Simulation summary

ZrSn3Se8 (P2/m) by r2SCAN+D3(BJ)-ATM => E$_f$ -0.7 eV per atom
Pd4AuZn5 (P4/mmm) by optB88-vdW (remark: doubtful: it includes the strain energy of another functional's geometry) => E$_f$ -0.5 eV per atom
RbK2Br3 (P1) by DFT (LDA) => E$_f$ -2.1 eV per atom
Co$_3$Si (Pmmn) by r2SCAN+rVV10 => E$_f$ -0.2 eV per atom